* cadmium zinc oxide CdZn6O7 (space group No. 44), cell parameters taken from MgZn6O7: LDA electron effective mass 0.13 m_e
* titanium platinum nickel germanide Ti4Pt3NiGe4 (space group No. 160), (0001) in-plane biaxial strain of +1.5%: r2SCAN (remark: doubtful) electron effective mass 2.41 m_e
* O6 Si2 Sn1 (space group No. 21): PBE electron effective mass 0.63 m_e
* B7 In1 N8 (space group No. 38): LDA electron effective mass 0.60 m_e
* gallium aluminum antimonide GaAlSb2 (space group No. 26): r2SCAN+D3(BJ) electron effective mass 0.15 m_e
* scandium indium nitride Sc4InN5 (space group No. 71), (010) in-plane biaxial strain of +0.8%: PBE electron effective mass 0.32 m_e
* calcium zinc phosphide CaZn2P2 (space group No. 164), +2% (0001) biaxial strain, out-of-plane dimension fixed: PBEsol+D3(BJ) electron effective mass 0.32 m_e
* Ga4 S3 Se1 (space group No. 156): PBE+D3(BJ) (remark: doubtful) electron effective mass 0.18 m_e
* tungsten molybdenum telluride WMoTe4 (space group No. 187): rev-vdW-DF2 electron effective mass 0.46 m_e
* Al2CS (space group R3m), -1.2% biaxial strain in the (0001) plane: PBE electron effective mass 0.33 m_e
* Al7 As3 In1 P5 (space group No. 8), cell parameters taken from InGa7P5As3: PBEsol electron effective mass 0.34 m_e
* Br1 Ca2 Cl5 Rb2 (space group No. 65): RPBE electron effective mass 0.43 m_e
* cesium arsenide Cs3As (space group No. 225): mBJ electron effective mass 0.44 m_e
* strontium gallium niobium oxide Sr3GaNbO7 (space group No. 107): PBEsol electron effective mass 0.42 m_e
* calcium zinc oxide CaZn3O4 (space group No. 38), +2% (010) biaxial strain, out-of-plane dimension fixed: PBEsol electron effective mass 0.22 m_e
* Cd2Sc2InGaO8 (space group C2/m), -2% biaxial strain in the (010) plane: rev-vdW-DF2 electron effective mass 0.25 m_e
* HfSi5N8 (space group I-4): GFN1-xTB (tight binding) electron effective mass 4.35 m_e
* zirconium sulfide ZrS2 (space group No. 14): GFN1-xTB (tight binding) (remark: doubtful) electron effective mass 3.20 m_e
* yttrium lutetium oxide Y3LuO6 (space group No. 146), (0001) in-plane biaxial strain of +3.6%: PBEsol electron effective mass 0.45 m_e
* Mo1 S2 Se2 W1 (space group No. 187): PBE electron effective mass 0.64 m_e
* barium calcium tungsten oxide Ba2CaWO6 (space group No. 225), (001) in-plane biaxial strain of +1.6%: PBEsol electron effective mass 0.83 m_e
* Ge1 Mg2 O6 Sn1 (space group No. 146), ε = +1.6% along [1-100], all other strain components zero: PBEsol electron effective mass 0.30 m_e
* Cs1 H6 K1 O6 Pb1 (space group No. 146): r2SCAN electron effective mass 0.51 m_e
* Ge3 Se4 Sn1 (space group No. 8): rev-vdW-DF2 electron effective mass 0.23 m_e